ordered Si$_{0.5}$Ge$_{0.5}$ (R-3m) / DFT (PBEsol) / E$_f$: 0.0 eV atom⁻¹
wurtzite AlN, (10-10) surface plane, 13.5 Å thin film / DFT (PBEsol) / valence band maximum below the vacuum level: 5.8 eV [expt.: AlN (P63mc): ionisation energy = 9.5 eV (air-exposed epitaxial film, unchanged after sputter and anneal, synchrotron ARUPS)]
MoNiP (P-62m), neutral phosphorus vacancy (3-fold site), vs. pure elements, 27 atoms/cell / r²SCAN+SOC (remark: doubtful: it includes the strain energy of another functional's geometry) / defect formation enthalpy ΔH$_f$: 2.9 eV
YSc2InGa2N6 (Cm) / DFT (r2SCAN) (remark: doubtful: the cell and its end members may not have kept one structure) / energy relative to the composition-weighted average of Sc$_3$InGa$_2$N$_6$ and Y$_3$InGa$_2$N$_6$ in their Cm forms: 28.17 meV atom⁻¹
wurtzite CdS (P6$_3$mc), (10-10) surface plane, 18.1 Å thin film / vdW-DF2 (remark: doubtful: it includes the strain energy of another functional's geometry) / surface energy: 0.5 J/m^2
Bi3Sb5 (R3m), neutral Bi vacancy, 32-atom cell / DFT (PBE) / calculated energy of the lowest unoccupied state relative to the highest occupied state: 0.000 eV
chalcopyrite CuInS$_2$, (110) surface plane, 7.9 Å thin film / DFT (PBEsol) / valence band maximum below the vacuum level: 5.0 eV [expt.: CuInS2 (I-42d): ionisation energy = 5.05 eV]
ordered Al$_{0.25}$Ga$_{0.75}$H$_3$ (R-3m) / HSE06@PBE / calculated band-gap energy: 1.7 eV
AlAsGaN (R3m), (11-20) surface plane, 5.4 Å thin film / PBE+D3 / electron affinity (EA): 4.7 eV
Cr$_4$MnO$_8$V (F-43m) / PW91 (remark: not the ground state) / average volume per atom: 11 Å³ per atom
AuCdSb (F-43m) / DFT (PBEsol) / calculated band-gap energy: 0.0 eV
InAl2GaO6 (R3) / DFT (PBE) / E$_f$: -2.3 eV atom⁻¹
NiNbO4 (P2/c), (001) surface, 7.5 Å film / hybrid DFT (HSE06) (remark: doubtful: this k-mesh is coarse for a metal) / electron affinity (EA): 6.5 eV
PPbSeY (P4/mmm), (110) surface plane, 11.8 Å thin film / DFT (PBE) / surface energy: 0.3 J/m^2
NbSn$_6$V$_5$Y (Cmm2) / PET-OMAD-S (machine-learned potential) / average volume per atom: 18 Å³ per atom
AlRu$_2$Ti (P4/mmm), neutral ruthenium vacancy, vs. pure elements, 32 atoms/cell / PET-OMat-S (machine-learned potential) / defect formation enthalpy ΔH$_f$: 2.2 eV
B1 CTa, (110) surface plane, 6.3 Å thin film / DFT (PBEsol) / surface energy: 3.7 J/m^2 [expt.: CTa (phase not stated): mean surface energy = 1.29 J/m² (1373 K)]
RbAgB2F8 (Amm2) / DFT (r2SCAN) / highest Γ-point phonon frequency of the simulation cell: 1079 cm^-1
Cd$_6$SeTe$_5$ (P31m), (10-10) surface plane, 20.8 Å thin film / DFT (PBE) / valence band maximum below the vacuum level: 5.3 eV
TaNb3O8 (Cmmm), (010) surface, 3.5 Å film / DFT (r2SCAN) / work function φ: 5.5 eV
FH$_2$In (P4/mmm), substitutional oxygen impurity at the fluorine site, 1-in-8 replacement / DFT-LDA (remark: doubtful: it includes the strain energy of another functional's geometry) / substitution energy: 2.8 eV
hcp Fe (P6$_3$/mmc), (0001) surface plane, 3.8 Å thin film / DFT (PBEsol) (remark: doubtful) / work function φ: 5.2 eV [expt.: Fe (Im-3m): work function = 4.65 eV (polycrystal, preferred literature value)]
GaNaSe$_2$ (I4/mcm), (101) surface plane, 7.4 Å thin film / PET-MAD-S 1.6 (machine-learned potential) / surface energy: 0.5 J/m^2
PtS$_3$SeSn (P3m1), at a (0001) biaxial strain of -0.8%, indices referred to the ordered structure's axes / LAK / calculated widest band gap in the vicinity of the Fermi level: 1.161 eV / calculated energy of the lowest unoccupied state relative to the highest occupied state: 1.161 eV
N$_5$Ta$_8$ (P4/mmm), substitutional antimony impurity at the tantalum site (site 4 of 4), 12.5% Sb-doped / DFT (PBEsol) / lattice constant c: 8.944 Å / average bond length at the dopant site (4 nearest neighbors): 2.238 Å / volume change per atom: 3.792 %
TiSnS3Se (Pm) / PBE+D3(BJ) / average volume per atom: 21 Å³ per atom
Pb4Sn2SeSTe4 (Cm) / DFT (r2SCAN) / mass density: 7.231 g/cm3 / ⟨d$_{NN}$⟩: 2.992 Å / a-axis lattice constant: 23.32 Å / cell length b: 4.468 Å / lattice constant c: 7.890 Å / conventional unit-cell parameter β: 109.5 °
AlLiS$_2$ (P3m1), neutral aluminum on the sulfur site (next to 3 Al and 1 Li), 36-atom supercell / B3LYP / calculated widest band gap in the vicinity of the Fermi level: 1.063 eV / calculated energy of the lowest unoccupied state relative to the highest occupied state: 0.919 eV / total spin magnetic moment of the cell: 1 μB / largest on-site spin moment: 0.090 μB
HfSSe$_3$Sn (P3m1), neutral selenium on the tin site, vs. pure elements, 24 atoms/cell / WC (remark: doubtful: it includes the strain energy of another functional's geometry) / defect formation enthalpy ΔH$_f$: 1.7 eV
Si2N2O (Cmc21), neutral O vacancy, 30-atom cell, from the pure elements / PBE+D3 (remark: doubtful: it includes the strain energy of another functional's geometry) / defect formation enthalpy ΔH$_f$: 5.7 eV
ordered Sc$_{0.5}$In$_{0.5}$N (P3m1), with -2% equibiaxial strain applied parallel to (0001) / DFT (PBEsol) / a-axis lattice constant: 3.465 Å / lattice constant c: 5.584 Å
Mo$_3$SSe$_2$Te$_3$, two-dimensional structure / DFT (r2SCAN) (remark: doubtful: it includes the strain energy of another functional's geometry) / mixing enthalpy ΔH$_{mix}$ with respect to MoSTe and MoSeTe in the same 2D structure: 3.143 meV atom⁻¹